DFT results

(1 0 2)-oriented Al4CoSr surface (Pmma, No. 51), ISPIN = 1 | r²SCAN | surface energy per unit area 1.19 J m⁻²
(1 1 0)-oriented OsEr4Br4 surface (C2/c, No. 15) | r²SCAN | surface energy per unit area 0.14 J m⁻²